First-principles data

* Al1 Au1 Ba1 In2 (I4mm): r2SCAN unscreened Drude ħω_p 5.22 eV, minimum unscreened plasma energy over polarizations 4.82 eV, first (lowest) plasmon energy 10.96 eV, −Re(ε)/Im(ε) at a wavelength of 633 nm 0.45, αs (opaque sample) 38 %, light transmittance τv of a 10 nm layer 30 %
* Ba2 Pd1 Zn5 (Cmcm): r2SCAN unscreened Drude ħω_p 3.10 eV, minimum unscreened plasma energy over polarizations 2.64 eV, first (lowest) plasmon energy 9.82 eV, −Re(ε)/Im(ε) at a wavelength of 633 nm 0.60, αs (opaque sample) 32 %, light transmittance τv of a 10 nm layer 28 %
* Sr2IrAl3 (P63/mmc): r2SCAN unscreened Drude ħω_p 3.18 eV, minimum unscreened plasma energy over polarizations 2.67 eV, first (lowest) plasmon energy 13.37 eV, αs (opaque sample) 49 %, light transmittance τv of a 10 nm layer 24 %, energy width ΔE of the hyperbolic window 0.00 eV
* Cr1 Ru4 V3 (Pmmm): r2SCAN unscreened Drude ħω_p 4.55 eV, minimum unscreened plasma energy over polarizations 4.31 eV, first (lowest) plasmon energy 10.73 eV, αs (opaque sample) 36 %, light transmittance τv of a 10 nm layer 11 %, energy width ΔE of the hyperbolic window 0.00 eV
* Y3Sb2Se (P-3m1): r2SCAN+rVV10 unscreened Drude ħω_p 3.68 eV, minimum unscreened plasma energy over polarizations 3.11 eV, first (lowest) plasmon energy 15.34 eV, αs (opaque sample) 62 %, light transmittance τv of a 10 nm layer 41 %, energy width ΔE of the hyperbolic window 0.00 eV
* V2MoRh (Cmcm): r2SCAN unscreened Drude ħω_p 4.24 eV, minimum unscreened plasma energy over polarizations 4.10 eV, first (lowest) plasmon energy 10.93 eV, −Re(ε)/Im(ε) at a wavelength of 633 nm 0.06, αs (opaque sample) 34 %, light transmittance τv of a 10 nm layer 11 %
* V3W2 (C2/m): r2SCAN unscreened Drude ħω_p 5.74 eV, minimum unscreened plasma energy over polarizations 5.47 eV, first (lowest) plasmon energy 10.76 eV, −Re(ε)/Im(ε) at a wavelength of 633 nm 0.00, αs (opaque sample) 36 %, light transmittance τv of a 10 nm layer 18 %
* Cu7 Ga3 Y2 (P2/m): r2SCAN unscreened Drude ħω_p 5.23 eV, minimum unscreened plasma energy over polarizations 4.73 eV, first (lowest) plasmon energy 13.86 eV, −Re(ε)/Im(ε) at a wavelength of 633 nm 0.91, αs (opaque sample) 34 %, light transmittance τv of a 10 nm layer 45 %
* Au2 Ga1 In3 (P-4m2): r2SCAN unscreened Drude ħω_p 7.18 eV, first (lowest) plasmon energy 10.55 eV, −Re(ε)/Im(ε) at a wavelength of 633 nm 0.32, αs (opaque sample) 24 %, light transmittance τv of a 10 nm layer 13 %, energy width ΔE of the hyperbolic window 0.00 eV
* AgMo6Se8 (R-3): r2SCAN unscreened Drude ħω_p 1.47 eV, minimum unscreened plasma energy over polarizations 1.41 eV, first (lowest) plasmon energy 21.61 eV, αs (opaque sample) 61 %, light transmittance τv of a 10 nm layer 31 %, energy width ΔE of the hyperbolic window 0.00 eV
* Cu4 Ga1 Ge3 Y2 (P-4m2): r2SCAN unscreened Drude ħω_p 4.99 eV, minimum unscreened plasma energy over polarizations 4.29 eV, first (lowest) plasmon energy 15.27 eV, αs (opaque sample) 42 %, light transmittance τv of a 10 nm layer 26 %, energy width ΔE of the hyperbolic window 0.00 eV
* Ba2 Ir1 Sn4 Zn3 (P-4m2): r2SCAN unscreened Drude ħω_p 4.46 eV, minimum unscreened plasma energy over polarizations 2.37 eV, first (lowest) plasmon energy 11.40 eV, −Re(ε)/Im(ε) at a wavelength of 633 nm 0.27, αs (opaque sample) 39 %, light transmittance τv of a 10 nm layer 30 %
* Ta3WMo (C2/m): r2SCAN unscreened Drude ħω_p 6.02 eV, minimum unscreened plasma energy over polarizations 5.60 eV, −Re(ε)/Im(ε) at a wavelength of 633 nm 0.02, αs (opaque sample) 36 %, light transmittance τv of a 10 nm layer 21 %, average interband dielectric loss factor ε″ over the 800–2500 nm band 36
* Ga1 Pt1 Y2 (P2_1/m): r2SCAN unscreened Drude ħω_p 3.13 eV, minimum unscreened plasma energy over polarizations 2.57 eV, first (lowest) plasmon energy 12.97 eV, −Re(ε)/Im(ε) at a wavelength of 633 nm 0.35, αs (opaque sample) 42 %, light transmittance τv of a 10 nm layer 34 %
* Nb5 Ta2 W5 (C2/m): r2SCAN unscreened Drude ħω_p 6.34 eV, minimum unscreened plasma energy over polarizations 5.71 eV, first (lowest) plasmon energy 14.47 eV, −Re(ε)/Im(ε) at a wavelength of 633 nm 0.08, αs (opaque sample) 34 %, light transmittance τv of a 10 nm layer 20 %
* La2Mg4RhPd (Amm2): r2SCAN unscreened Drude ħω_p 3.35 eV, minimum unscreened plasma energy over polarizations 2.42 eV, first (lowest) plasmon energy 11.13 eV, −Re(ε)/Im(ε) at a wavelength of 633 nm 0.16, αs (opaque sample) 40 %, light transmittance τv of a 10 nm layer 25 %